Calculated properties

When TaNb4CrN6 (space group P3m1) (-0.8% uniaxial strain along [11-20]) is calculated with PBEsol, the volume per atom is 10 Å^3/atom. When AuCuSn$_{8}$ (space group C222, orthorhombic) is calculated with PBE (remark: doubtful: the k-mesh, or the interpolation on it, may be too coarse), the lattice parameter along the a axis is 6.655 Å and the unit-cell parameter b is 11.72 Å. When Pt3Zn3SiSn (space group Amm2) is calculated with PET-OMAD-S (machine-learned potential), the volume per atom is 15 Å^3/atom. When C$_{2}$SnTi$_{3}$ MAX phase is calculated with rSCAN, the N(E) within ~0.4 eV of E$_{F}$ is 0.326 states/eV per atom. We ran PBEsol on Ag2PtSn (space group F-43m) and found that its ρ$_{calc}$ is 12.74 g/cm3, its average nearest-neighbor distance is 2.820 Å, its lattice parameter along the a axis is 6.511 Å and its ⟨d$_{NN}$⟩ (Pt site, 8-fold coordination) is 2.820 Å. When Cd2SeTe (space group R-3m) is calculated with PBEsol, the θ$_{D}$ from the mean sound velocity is 213.5 K. When In$_{3}$O$_{6}$Ti (space group R3, rhombohedral) is calculated with SevenNet-l3i5 (machine-learned potential), the G$_{VRH}$ is 47.18 GPa, the polycrystalline Young's modulus (Hill) is 126.3 GPa, the C$_{11}$ is 224.7 GPa, the C$_{12}$ is 125.5 GPa, the C$_{13}$ is 92.15 GPa and the C$_{33}$ is 150.1 GPa. We ran PBEsol on Al$_{5}$N$_{6}$Sc (space group C2/m, monoclinic) (uniaxial [010] strain of +2%, laterally clamped) and found that its total (electronic + ionic) dielectric constant is 26. We ran MACE-MPA-0 (machine-learned potential) on antiperovskite OSnSr$_{3}$ and found that its volume per atom is 27 Å^3/atom. As measured, unstrained ZnGeN2 (orthorhombic, Pna21) has a band gap of 3.3 eV. We ran PBEsol on beta-NaFeO2-type zinc germanium nitride (biaxially strained by +1.5% in the (001) plane) and found that its calculated bandgap energy is 1.7 eV. When H$_{8}$Li$_{3}$N$_{4}$Na (space group C2, monoclinic) (at 1.5 GPa) is calculated with PBEsol, the lowest optical phonon frequency at Γ (imaginary shown as negative) is -87.56 cm-1. We ran PBEsol on Co$_{5}$NiTi$_{4}$ (space group P4/mmm, tetragonal) (biaxially strained by +0.5% in the (110) plane) (remark: doubtful) and found that its magnetic moment per atom is 0.1 μ_B/atom.